First-principles data

Task: estimate the r2SCAN result for TaBiSrBaO$_6$ (space group P2$_1$).
Answer: conduction-band effective mass 1.02 m_e

Q: What does r2SCAN give for CaMgZn$_4$As$_4$ (calcium magnesium zinc arsenide) (space group P-3m1)?
A: The conduction-band effective mass is 0.29 m_e.